DFT results

1. Ba1 I3 In1 [P2_1/c, #14]: r²SCAN calculated density 4.71 g/cm^3, decomposition energy ΔEd (compound minus competing phases) 30 meV per atom, cohesive energy Ec 3.08 eV per atom